[r2SCAN on HSE06 geometries] 4H-silicon carbide, Tc incorporated on the Si sublattice, 4H polytype, charge +1, spin 1, on the quasi-cubic site of Si, about C3v symmetry, nucleus: Si with 4 C at 1.88 to 1.90 Å, 3.15 Å from the atom with the most spin, mean of 9 alike (remark: the isotropic part lacks core polarization): isotropic ²⁹Si hyperfine coupling a = -21.6 MHz, axial ²⁹Si hyperfine coupling b (A∥ = a + 2b) = -2.05 MHz